Formula & Space group & Case & Functional & Remark & Result \\
\hline
Y2InGa2N5 & I4mm & at the lattice parameters of Sc2InGa2N5 & HSE06 & - & computed smallest direct gap 1.400 eV; median optical transition energy E_med 7.096 eV \\
SrRu2Ga2 & I4/mmm & - & MS2 & - & electronic density of states near the Fermi level (within about 0.2 eV) 0.997 states/eV per atom \\
InB2NSb2 & P3m1 & - & r2SCAN+SOC & - & electronic density of states near the Fermi level (within about 0.2 eV) 0.070 states/eV per atom \\
ordered Sn1.5Si0.5C & P1 & under an applied pressure of 5 GPa & rMS-RPBEl & - & electronic density of states near the Fermi level (within about 0.2 eV) 0.126 states/eV per atom \\
Zr5C4O & Immm & - & r2SCAN & - & bulk modulus B0 224 GPa \\
CaHfPb2O6 & P4mm & - & WC & doubtful: it includes the strain energy of another functional's geometry & E_form -2.1 eV/atom \\
Cu2HgPbS3Se & Cm & - & PET-OMAD-S (machine-learned potential) & - & bulk modulus B0 63 GPa \\
Ba4W2SO7 & C2/m & - & PET-MAD-S 1.6 (machine-learned potential) & without LO-TO splitting & top zone-centre optical mode 605 1/cm \\
Eu2YAl6Ge6 & P-31m & - & PET-OMat-S (machine-learned potential) & without LO-TO splitting & top zone-centre optical mode 288 1/cm \\
SnPt2O6 & C2/m & - & r2SCAN+D3(BJ) & - & mean atomic volume 12 A^3/atom \\
PdCu3Au & Cm & under an applied pressure of 12 GPa & r2SCAN & - & mean atomic volume 13 A^3/atom \\
EuPd & Cmcm & - & PBEsol & - & net magnetization 3.5 μB/atom \\
Zr2Pd2InP & I-42d & - & PBEsol & doubtful & harmonic mean of the directional hole effective masses 0.488 mₑ \\
CdHg2S2Se & R3m & (0001) plane strained biaxially by -2.25% & GAM & - & energy relative to the unstrained structure 8.039 meV/atom; avg. in-plane stress (+ = tension) -1.807 GPa \\
Mo2IrCo2Pt3 & Pmm2 & - & optB86b-vdW & - & net magnetization 0.5 μB/atom \\
SrTeWO6 & P3 & at the lattice parameters of BaTeWO6 & PBEsol & doubtful: two programs disagree under PBEsol & harmonic mean of the directional hole effective masses 2.999 mₑ \\